Calculated properties

With r2SCAN + T-matrix and Boltzmann transport, we obtain for substitutional Hf on the Si site in zinc-blende silicon carbide (defect charge q = 0, n<sub>def</sub> = 1 × 10^20 cm^-3, T = 300 K, RTA solution) (remark: this method missed its lab check) a phonon frequency (below which 50% of the heat is carried) of 6.0 THz and a phonon mean free path (below which 50% of the heat is carried) of 96 nm.